Simulation summary

Calculations on In2ZrF6 in C2/m with PET-MAD-S 1.6 (machine-learned potential) (remark: without LO-TO splitting) yield a maximum zone-center phonon frequency (no LO-TO splitting) of 590 cm-1.
With PBEsol, we obtain for CaSnSb2O8 in Cmmm (remark: doubtful: it relaxed to a cell whose proportions differ from the given one's by over 8%) an electron effective mass of 0.24 m_0.
Calculations on As2Ga5P2Sb in I-4m2, tetragonal with r²SCAN yield a hole conductivity effective mass (directional harmonic mean) of 0.153 m_0, a Voigt–Reuss–Hill shear modulus of 47.24 GPa, an E_VRH of 116.7 GPa, a C11 of 146.0 GPa and a C12 of 24.39 GPa.
With PBEsol, we obtain for ReFeCo in P3m1 (remark: without LO-TO splitting) a maximum zone-center phonon frequency (no LO-TO splitting) of 289 cm-1.
Calculations on Li4MgN2 in R-3m with r²SCAN yield an average volume per atom of 10.8 A^3/atom.
With PBEsol, we obtain for Au2MgSr in P4/mmm, tetragonal (remark: without LO-TO splitting) a maximum zone-center phonon frequency (no LO-TO splitting) of 213 cm-1.
Calculations on In2Ga3Sb5 in I-4m2 with BEEF-vdW yield an average volume per atom of 33.3 A^3/atom.
With r²SCAN, we obtain for Ga2LiNaS4 in I-4, tetragonal a hole conductivity effective mass (directional harmonic mean) of 0.715 m_0.
Calculations on BaC2MgO6 in R-3, rhombohedral with PET-OMat-S (machine-learned potential) (remark: without LO-TO splitting) yield a maximum zone-center phonon frequency (no LO-TO splitting) of 1412 cm-1.
Calculations on Cu3Ta4 in P6/mmm, hexagonal with PET-MAD-S 1.6 (machine-learned potential) yield a ΔH_f of 0.02 eV per atom.
With r2SCAN+rVV10, we obtain for Ca2N2Pd in I4/mmm, tetragonal an average volume per atom of 15.7 A^3/atom.
With r²SCAN, we obtain for In4Sb3P in Cm a calculated bandgap of 0.00 eV.
Calculations on RbTl2TaO4 in Cm with r²SCAN (remark: without LO-TO splitting) yield a maximum zone-center phonon frequency (no LO-TO splitting) of 853 cm-1.
Calculations on H5Rb2Y in I4mm, tetragonal with HSE06 (remark: doubtful) yield a hole conductivity effective mass (directional harmonic mean) of 3.918 m_0.
Calculations on Al2RuW in Amm2, orthorhombic (on the lattice of WRuIr2) with r²SCAN yield a mean nearest-neighbour distance of 2.683 angstrom and an average distance from the Al site to its 12 nearest neighbors of 2.722 angstrom.
With mBJ, we obtain for SrSnNb2O8 in C2/m a calculated bandgap of 5.06 eV.